First-principles data

| compound | case | functional | remark | result |
|---|---|---|---|---|
| the aqueous cleavage of the Si-O bond of SiF3-OSiH3 (a cluster model of SiO2) by HF2⁻ | no further explicit waters, etchant at 1 mol/L, associative path | r2SCAN-D4/SMD//B3LYP-D4 | this method missed its lab check; no saddle was found, so a constrained structure stands in for it; with so few waters the separated reactants lie too high, so the etchant seems too reactive | activation free energy from the separated reactants to the first transition state (Si–F bond formation) at 25 °C 15.7 kJ/mol |
| missing O atom with H added, near the boundary of amorphous SiO2 on amorphous InGaZnO4 | at a depth of 6.4 Å in amorphous InGaZnO4 from interface 1 | HSE06 hybrid DFT | one site in one model; the defect moves or rebonds away from this site; a lower structure may be missing; the passivant doesn't stay bonded at the defect; includes a wider rearrangement of the stack; an unsure charge correction; its depth differs with its charge; not checked against measurements | energy gain on capture of a free H atom (positive if bound), Fermi level at the a-InGaZnO4 valence band maximum 5.27 eV; binding energy of H relative to a free H atom (positive if bound), Fermi level at midgap of amorphous InGaZnO4 3.96 eV; dissociation energy for release of a free H atom, E_F = E_CBM of a-InGaZnO4 2.65 eV |